Simulation summary

r2SCAN predicts that C3Ca2MgO9 (Cc) has a crystal density of 2.74 g/cm^3, an energy above the lowest-energy combination of other phases of 22 meV atom⁻¹ and an E_coh of 5.96 eV/atom.
r2SCAN+rVV10 predicts that Cl2IK (Pnma) has a crystal density of 3.25 g/cm^3, an energy above the lowest-energy combination of other phases of 9 meV atom⁻¹ and an E_coh of 2.55 eV/atom.
r2SCAN predicts that As3Cs2NaO9 (P2_13) has a crystal density of 3.79 g/cm^3, an energy above the lowest-energy combination of other phases of 22 meV atom⁻¹ and an E_coh of 4.08 eV/atom.
r2SCAN+rVV10 gives KLiMgS4Si (I-4) a crystal density of 2.17 g/cm^3, an energy above the lowest-energy combination of other phases of 16 meV atom⁻¹ and an E_coh of 4.04 eV/atom.
HSEsol predicts that rock-salt GeSe (Fm-3m) has a crystal density of 5.88 g/cm^3 and an energy above the lowest-energy combination of other phases of 62 meV atom⁻¹. When GeSe (orthorhombic, Pnma) is measured, the density is 5.52 g/cm³.
r2SCAN gives In14Mg3N24Sn3Y4 (Cm) a crystal density of 6.25 g/cm^3, an energy above the lowest-energy combination of other phases of 46 meV atom⁻¹ and an E_coh of 4.21 eV/atom.
r2SCAN predicts that GaLiO6Ti2 (R3) has a crystal density of 4.50 g/cm^3, an energy above the lowest-energy combination of other phases of 40 meV atom⁻¹ and an E_coh of 5.94 eV/atom.
r2SCAN+D4 predicts that F4N3Y5 (C2/m) has a crystal density of 5.48 g/cm^3, an energy above the lowest-energy combination of other phases of 95 meV atom⁻¹ and a D(EF) of 0.09 per eV per atom.
r2SCAN predicts that Hf6LiN8 (Fm-3m) has a crystal density of 11.27 g/cm^3, an energy above the lowest-energy combination of other phases of 172 meV atom⁻¹, an E_coh of 6.88 eV/atom and a D(EF) of 0.18 per eV per atom.
r2SCAN predicts that HgLu3Tl3Zr (P4mm) has a crystal density of 12.33 g/cm^3, an energy above the lowest-energy combination of other phases of 42 meV atom⁻¹, an E_coh of 3.46 eV/atom and a D(EF) of 0.60 per eV per atom.
r2SCAN gives Rb2Se4SnZn (I-42m) a crystal density of 4.69 g/cm^3, an energy above the lowest-energy combination of other phases of 12 meV atom⁻¹ and an E_coh of 3.04 eV/atom.
r2SCAN predicts that FeRu2Al4Si (P4/mmm) has a crystal density of 6.33 g/cm^3, an energy above the lowest-energy combination of other phases of 133 meV atom⁻¹, an E_coh of 5.05 eV/atom and a D(EF) of 0.17 per eV per atom.
r2SCAN predicts that BaMgZn4 (P6/mmm) has a crystal density of 5.31 g/cm^3, an energy above the lowest-energy combination of other phases of -19 meV atom⁻¹, an E_coh of 1.84 eV/atom and a D(EF) of 0.42 per eV per atom.
r2SCAN+rVV10 gives Pt2S3 (R-3m) a crystal density of 8.97 g/cm^3, an energy above the lowest-energy combination of other phases of 77 meV atom⁻¹, an E_coh of 4.69 eV/atom and a D(EF) of 0.21 per eV per atom.
r2SCAN predicts that O4SnTi (Cmmm) has a crystal density of 5.67 g/cm^3, an energy above the lowest-energy combination of other phases of 25 meV atom⁻¹ and an E_coh of 5.79 eV/atom.
r2SCAN+rVV10 gives NZr (P6_3/mmc) a crystal density of 7.28 g/cm^3, an energy above the lowest-energy combination of other phases of -101 meV atom⁻¹, an E_coh of 7.42 eV/atom and a D(EF) of 0.10 per eV per atom. As measured, NZr (Fm-3m) has a density of 7.18 g/cm³. As measured, NZr (NaCl type, Fm-3m) has a cohesive energy of 7.25 eV per atom.
r2SCAN gives O8Pt3Sn (Pm) a crystal density of 9.25 g/cm^3, an energy above the lowest-energy combination of other phases of 56 meV atom⁻¹ and an E_coh of 4.47 eV/atom.
r2SCAN gives Al2O4Zn spinel a crystal density of 4.62 g/cm^3, an energy above the lowest-energy combination of other phases of -66 meV atom⁻¹ and an E_coh of 5.76 eV/atom. In the lab, Al2O4Zn (Fd-3m) shows a density of 4.6 g/cm³ (gahnite, specific gravity).
r2SCAN predicts that B2Cs3O6Sc (P2_1) has a crystal density of 3.86 g/cm^3, an energy above the lowest-energy combination of other phases of -14 meV atom⁻¹ and an E_coh of 5.59 eV/atom.
r2SCAN gives SeTa2 (C2/m) a crystal density of 13.20 g/cm^3, an energy above the lowest-energy combination of other phases of 47 meV atom⁻¹, an E_coh of 6.63 eV/atom and a D(EF) of 0.50 per eV per atom.
r2SCAN predicts that Fe6GeSe4Te4 (C222) has a crystal density of 5.31 g/cm^3 and an E_coh of 3.65 eV/atom.
r2SCAN gives ZnPdIn2Te4 (I-42m) a crystal density of 5.93 g/cm^3, an energy above the lowest-energy combination of other phases of 99 meV atom⁻¹ and an E_coh of 2.83 eV/atom.
r2SCAN predicts that AsLu4Se2Si (P2/m) has a crystal density of 8.69 g/cm^3, an energy above the lowest-energy combination of other phases of 1 meV atom⁻¹, an E_coh of 5.35 eV/atom and a D(EF) of 0.21 per eV per atom.
vdW-DF-cx gives Sc4Te3I2 (P-3m1) a crystal density of 5.48 g/cm^3, an energy above the lowest-energy combination of other phases of 34 meV atom⁻¹ and a D(EF) of 0.61 per eV per atom.